Calculated properties

| compound | symmetry | system | method | remark | result |
|---|---|---|---|---|---|
| BaAu2VSe4(001) surface | I222 | 8.3 Å thick film | DFT-HSE06 | doubtful: this k-mesh is coarse for a metal | electron affinity 4.69 eV |
| CaZn2GaAl | I-4m2 | In incorporated on the Zn sublattice (In_Zn), on 1 of 10 sublattice sites | DFT-PBEsol | - | ΔE_sub 0.26 eV |
| SrVO3 | P2_1/m | - | HSEsol | - | magnetic moment per atom 0.20 μB/atom |
| Cd6S2Se3Te(10-10) surface | P31m | 19.3 Å thick film | rSCAN | doubtful: it includes the strain energy of another functional's geometry | γ_surf 0.35 J/m² |